Computed values

[PET-OMat-S (machine-learned potential)] Ir₃CoAl₆ (space group P3m1): shear modulus (Hill average) = 69.11 GPa, Young's modulus (Hill average) = 180.9 GPa, elastic constant C11 = 245.8 GPa, elastic constant C12 = 111.9 GPa, elastic constant C13 = 106.3 GPa, elastic constant C33 = 282.9 GPa
[GGA-PBE] Ni₃Sn₂Sb₂ (space group Cm), -1.6% biaxial strain in the (001) plane: density of states within about 0.2 eV of the Fermi level = 0.403 states/eV per atom
[rev-vdW-DF2] silicon carbide (space group P3m1): lattice constant a = 2.798 Å, lattice constant c = 9.820 Å, density = 3.001 g/cm³, mean distance to the nearest neighbour = 1.795 Å [expt.: SiC (phase not stated): density = 3.16 g/cm³ (ceramic, 293 K, sintered)]
[PET-OMat-S (machine-learned potential)] Ga₃As₂Sb (space group Cm), -1.6% uniaxial strain along [001]: volume = 25.6 Å³ per atom
[SevenNet-l3i5 (machine-learned potential)] Cu3Bi2PS6 (space group P-3m1): volume = 18.3 Å³ per atom
[PET-OMAD-S (machine-learned potential)] TaNbSe₃ (space group P2₁/m), -1.5% uniaxial strain along [010]: energy relative to the unstrained cell = 1.460 meV/atom, uniaxial stress, positive in tension = -1.582 GPa
[PET-OMAD-S (machine-learned potential)] Ni6MgAlC2 (space group P4/mmm), +3% biaxial strain in the (001) plane: energy relative to the unstrained cell = 21.59 meV/atom, mean in-plane stress, positive in tension = 10.34 GPa
[r2SCAN0] K₆MnSe₄ (space group P6₃mc), spins ferromagnetic: largest spin moment on one atom = 4.484 μB
[GGA-PBE] BiGaSeTe₂, sheet: ionization potential = 5.36 eV
[PET-OMat-S (machine-learned potential)] AgCoPdSn (space group Pm): shear modulus (Hill average) = 24.72 GPa, Young's modulus (Hill average) = 68.82 GPa, Poisson's ratio (Hill average) = 0.392, longitudinal speed of sound in a polycrystal = 3.743 km/s, transverse speed of sound in a polycrystal = 1.577 km/s, elastic Debye temperature = 209.1 K
[PBE+D3(BJ)] Ga₂SeS (space group P3m1), +2% uniaxial strain along [1-100]: hole mass (harmonic mean over directions) = 0.285 m_e, energy relative to the unstrained cell = 2.439 meV/atom, uniaxial stress, positive in tension = 1.797 GPa
[MACE-MPA-0+D3(BJ) (machine-learned potential)] CdSnO3 (space group R32) (remark: without LO-TO splitting): highest zone-center phonon frequency = 618 cm⁻¹